DFT results

Task: estimate the r²SCAN result for the Mn-doped Σ3 (111)[1-10] coherent twin grain boundary of fcc Cu (substituted for Cu, areal solute concentration 1.51 atoms/nm²) (remark: the solute's site lies off the boundary plane).
Answer: shortest manganese-copper distance 2.55 Å, manganese solute charge by Bader partitioning 0.70 e, Δδn (normal expansion, relative to clean GB) 0.03 Å and Mn impurity moment 3.87 μB